Calculated properties

The reaction HCl(g) → HCl(surface, split or whole) on Ge(111)-H surface (one H on each top Ge atom) at an adsorbed HCl coverage of 2.4 per nm² (1.25 nm² cell) was studied in r2SCAN+rVV10 (remark: this method missed its lab check on metals; a rebuilt layer, which a real surface needn't reach), where its mean reaction energy between zero coverage and this coverage equals -0.26 eV and its ΔE_r averaged over the coverage interval starting at 1.6 nm⁻² and ending at this coverage equals -0.54 eV.

The reaction S(g) → S(surface) on Si(100) slab with S surface coverage of 3.4 atoms per square nanometre, built from the bare p(2×2) surface with buckled dimers (1.18 nm² cell) was studied in HSE06//r2SCAN+rVV10 (remark: r2SCAN+rVV10 missed its lab check on metals; a rebuilt layer, which a real surface needn't reach), where its mean reaction energy between zero coverage and this coverage equals -4.62 eV.

The reaction F(g) → F(surface) on initially bare Pd(111), after adsorbing 5.1 F per nm² (0.79 nm² cell) was studied in rev-vdW-DF2//r2SCAN+rVV10 (remark: r2SCAN+rVV10 missed its lab check; its electronic state is in doubt; r2SCAN+rVV10's magnetism here may be an artefact), where its mean reaction energy between zero coverage and this coverage equals -3.29 eV.

The reaction HCl(g) → Cl(surface) + 1/2 H2(g) on initially bare 4H-SiC(11-20) slab + 7.5 Cl nm⁻² (1.07 nm² cell) was studied in r2SCAN+rVV10 (remark: this method missed its lab check on metals), where its mean reaction energy between zero coverage and this coverage equals -1.46 eV.

Within r2SCAN+rVV10, the reaction H2S(g) → S(surface) + H2(g) on S adsorbed on clean Ag(111), coverage 10.4 nm⁻² (0.86 nm² cell) (remark: this method missed its lab check; a rebuilt layer, which a real surface needn't reach) is found to have a mean reaction energy between zero coverage and this coverage of -0.41 eV.

The reaction Br(g) → Br(surface) on Br adsorbed on clean W(110), coverage 10.6 nm⁻² (0.85 nm² cell) was studied in rev-vdW-DF2//r2SCAN+rVV10 (remark: r2SCAN+rVV10 missed its lab check), where its mean reaction energy between zero coverage and this coverage equals -3.19 eV.

The reaction HF(g) → F(surface) + 1/2 H2(g) on cubic-phase TaN (100) surface, bare before adsorption, with 5.2 × 10¹⁴ F atoms/cm² adsorbed (0.77 nm² cell) was studied in r2SCAN+rVV10 (remark: not checked against measurements; r2SCAN+rVV10's magnetism here may be an artefact; the starting surface has a lower form), where its mean reaction energy between zero coverage and this coverage equals -2.06 eV.

Within rev-vdW-DF2//r2SCAN+rVV10, the reaction Cl(g) → Cl(surface) on Cl-adsorbed GaN(10-10) (θ = 12.2 Cl/nm², initially adsorbate-free surface) (0.99 nm² cell) (remark: not checked against measurements; a rebuilt layer, which a real surface needn't reach) is found to have a mean reaction energy between zero coverage and this coverage of -2.74 eV.

The reaction 1/2 F2(g) → F(surface) on F adsorbed on clean Ru(10-10), coverage 2.2 nm⁻² (0.92 nm² cell) was studied in r2SCAN+rVV10 (remark: this method missed its lab check; not fully relaxed; r2SCAN+rVV10's magnetism here may be an artefact), where its mean reaction energy between zero coverage and this coverage equals -3.57 eV and its ΔE_r averaged over the coverage interval starting at 1.1 nm⁻² and ending at this coverage equals -3.57 eV.

The reaction HF(g) → HF(surface, split or whole) on structurally rearranged fluorine-bearing amorphous SiO2 that has adsorbed 5.5 HF molecules per square nanometer (1.45 nm² cell) was studied in RPBE//r2SCAN+rVV10 (remark: not checked against measurements; a rebuilt layer, which a real surface needn't reach; one patch of a glass that a learned potential made), where its ΔE_r averaged over the coverage interval starting at 4.1 nm⁻² and ending at this coverage equals -0.53 eV.

Within r2SCAN+rVV10, the reaction NH2(surface) + HBr(g) → Br(surface) + NH3(g) on partially Br-exchanged AlN(10-10) (6.5 NH2 per nm² replaced by Br), originally with one NH2 on each top Al and one H on each top N (0.93 nm² cell) (remark: not checked against measurements) is found to have a mean reaction energy between zero coverage and this coverage of -0.62 eV and a ΔE_r averaged over the coverage interval starting at 4.3 nm⁻² and ending at this coverage of -0.15 eV.

Within r2SCAN+rVV10, the reaction 1/2 O2(g) → O(surface) on O-adsorbed GaAs(110) (θ = 2.2 O/nm², initially adsorbate-free surface) (1.35 nm² cell) (remark: this method missed its lab check on metals; a rebuilt layer, which a real surface needn't reach) is found to have a mean reaction energy between zero coverage and this coverage of -2.56 eV and a ΔE_r averaged over the coverage interval starting at 0.7 nm⁻² and ending at this coverage of -2.97 eV.

The reaction N(g) → N(surface) on rearranged form of bare C54-TiSi2(001), after adsorbing 7.7 N per nm² (1.57 nm² cell) was studied in r2SCAN+rVV10 (remark: not checked against measurements; a rebuilt layer, which a real surface needn't reach), where its mean reaction energy between zero coverage and this coverage equals -6.45 eV.

The reaction O(surface) + 1/2 S2(g) → S(surface) + 1/2 O2(g) on initially bare rutile GeO2(110), after replacing 0.9 O per nm² by S (1.07 nm² cell) was studied in RPBE//r2SCAN+rVV10 (remark: not checked against measurements; sensitive to the slab's thickness), where its mean reaction energy between zero coverage and this coverage equals 1.72 eV.

Within r2SCAN+rVV10, the reaction HCl(g) → HCl(surface, split or whole) on 3.3 HCl nm⁻² on initially bare hexagonal La2O3(0001) (1.20 nm² cell) (remark: not checked against measurements; a rebuilt layer, which a real surface needn't reach) is found to have a mean reaction energy between zero coverage and this coverage of -2.36 eV and a ΔE_r averaged over the coverage interval starting at 1.7 nm⁻² and ending at this coverage of -2.62 eV.

The reaction 1/2 Br2(g) → Br(surface) on Br-adsorbed InP(110) (θ = 5.4 Br/nm², initially adsorbate-free surface) (1.47 nm² cell) was studied in r2SCAN+rVV10 (remark: this method missed its lab check on metals; a rebuilt layer, which a real surface needn't reach), where its mean reaction energy between zero coverage and this coverage equals -1.76 eV and its ΔE_r averaged over the coverage interval starting at 4.1 nm⁻² and ending at this coverage equals -1.60 eV.

Within r2SCAN+rVV10, the reaction N(g) → N(surface) on N adsorbed on clean Nb(110), coverage 6.5 nm⁻² (0.92 nm² cell) (remark: this method missed its lab check; a rebuilt layer, which a real surface needn't reach) is found to have a mean reaction energy between zero coverage and this coverage of -7.74 eV.

Within r2SCAN+rVV10, the reaction OH(surface) + HCl(g) → Cl(surface) + H2O(g) on hydroxylated α-Al2O3(1-102), with 4.1 terminal OH and 4.1 bridging OH per nm², after replacing 5.8 OH per nm² by Cl (1.22 nm² cell) (remark: not checked against measurements; a rebuilt layer, which a real surface needn't reach; the starting surface has a lower form) is found to have a ΔE_r averaged over the coverage interval starting at 2.5 nm⁻² and ending at this coverage of 0.40 eV.

Within RPBE//r2SCAN+rVV10, the reaction 1/2 I2(g) → I(surface) on initially bare CoSi2(111), ending in a Si-Co-Si trilayer, after adsorbing 3.6 I per nm² (1.10 nm² cell) (remark: not checked against measurements) is found to have a mean reaction energy between zero coverage and this coverage of -0.96 eV and a ΔE_r averaged over the coverage interval starting at 0.9 nm⁻² and ending at this coverage of -0.95 eV.

The reaction H(surface) + HBr(g) → Br(surface) + H2(g) on diamond(100)-(2×1), with one H on each dimer atom, after replacing 15.8 H per nm² by Br (1.01 nm² cell) was studied in rev-vdW-DF2//r2SCAN+rVV10 (remark: r2SCAN+rVV10 missed its lab check on metals; a rebuilt layer, which a real surface needn't reach), where its mean reaction energy between zero coverage and this coverage equals 2.01 eV and its ΔE_r averaged over the coverage interval starting at 11.9 nm⁻² and ending at this coverage equals 2.92 eV.

Within (RPA+rSE)@PBEsol//r2SCAN+rVV10, the reaction O(surface) + 2 HBr(g) → 2 Br(surface) + H2O(g) on clean rutile TiO2(110) surface after O → 2 Br exchange at 5.2 O sites per nm² (1.15 nm² cell) (remark: not checked against measurements; a rebuilt layer, which a real surface needn't reach; rSE may overbind here; sensitive to the slab's thickness) is found to have a mean reaction energy between zero coverage and this coverage of -0.75 eV.

The reaction Br(g) → Br(surface) on Br adsorbed on clean Rh(111), coverage 16.1 nm⁻² (0.75 nm² cell) was studied in RPBE//r2SCAN+rVV10 (remark: r2SCAN+rVV10 missed its lab check; a rebuilt layer, which a real surface needn't reach; r2SCAN+rVV10's magnetism here may be an artefact), where its mean reaction energy between zero coverage and this coverage equals -1.69 eV.

The reaction NH3(g) → N(surface) + 3/2 H2(g) on N adsorbed on clean Mo(211), coverage 4.1 nm⁻² (0.97 nm² cell) was studied in r2SCAN+rVV10 (remark: this method missed its lab check; a rebuilt layer, which a real surface needn't reach; r2SCAN+rVV10's magnetism here may be an artefact), where its mean reaction energy between zero coverage and this coverage equals -0.69 eV.

Within HSE06//r2SCAN+rVV10, the reaction O(surface) + 2 HBr(g) → 2 Br(surface) + H2O(g) on clean rutile SnO2(110) surface after O → 2 Br exchange at 0.8 O sites per nm² (1.29 nm² cell) (remark: not checked against measurements; sensitive to the slab's thickness) is found to have a mean reaction energy between zero coverage and this coverage of -2.19 eV.

Within r2SCAN+rVV10, the reaction 1/2 Cl2(g) → Cl(surface) on 9.8 Cl atoms nm⁻² on initially bare Si0.5Ge0.5(100) with p(2×2) buckled dimers (1.23 nm² cell) (remark: this method missed its lab check on metals; a rebuilt layer, which a real surface needn't reach; one random arrangement of the alloy) is found to have a mean reaction energy between zero coverage and this coverage of -2.25 eV and a ΔE_r averaged over the coverage interval starting at 8.2 nm⁻² and ending at this coverage of -1.86 eV.

The reaction F(g) → F(surface) on F adsorbed on clean Au(100), coverage 5.9 nm⁻² (1.34 nm² cell) was studied in rev-vdW-DF2//r2SCAN+rVV10 (remark: r2SCAN+rVV10 missed its lab check), where its mean reaction energy between zero coverage and this coverage equals -3.04 eV.

Within RPBE//r2SCAN+rVV10, the reaction HF(g) → HF(surface, split or whole) on InGaZnO4 (amorphous, initially bare) after HF adsorption to a surface coverage of 3.4 per square nanometer (1.16 nm² cell) (remark: not checked against measurements; a rebuilt layer, which a real surface needn't reach; one patch of a glass that a learned potential made) is found to have a mean reaction energy between zero coverage and this coverage of -1.31 eV and a ΔE_r averaged over the coverage interval starting at 1.7 nm⁻² and ending at this coverage of -1.46 eV.

The reaction HCl(g) → HCl(surface, split or whole) on reorganized form of the bare monoclinic ZrO2 (001) facet after HCl adsorption to a coverage of 11.2 nm⁻² (1.07 nm² cell) was studied in r2SCAN+rVV10 (remark: not checked against measurements; a rebuilt layer, which a real surface needn't reach), where its mean reaction energy between zero coverage and this coverage equals -1.23 eV and its ΔE_r averaged over the coverage interval starting at 8.4 nm⁻² and ending at this coverage equals -0.47 eV.

The reaction 1/2 Cl2(g) → Cl(surface) on Cl adsorbed on clean Ir(100), coverage 3.4 nm⁻² (1.18 nm² cell) was studied in RPBE//r2SCAN+rVV10 (remark: r2SCAN+rVV10 missed its lab check), where its mean reaction energy between zero coverage and this coverage equals -1.59 eV and its ΔE_r averaged over the coverage interval starting at 0.9 nm⁻² and ending at this coverage equals -1.59 eV.